Crystal; Space group; Theory; Volume [Å³/atom]
Sc-Zr-Rh-Zn compound ScZr2Rh4Zn; R-3m, rhombohedral; r2SCAN; 16.3
rubidium potassium arsenide (RbK5As2); P3m1, trigonal; PET-OMAD-S (machine-learned potential); 37.3